Computed values

reaction Ta(NH3)Cp(CO)3* → Ta(NH3)Cp(CO)2* + CO* on N-terminated ε-TaN(10-11)
functional: rev-vdW-DF2
remark: the barrier may be too low, as DFT didn't follow the whole path
length of the breaking Ta-C bond in the transition state: 3.26 Å
TS imaginary mode frequency with a frozen slab (absolute value): 114 cm⁻¹
Q_ads^TS (Bader, net): -2.56 e
ΔZPE‡ (forward): -0.03 eV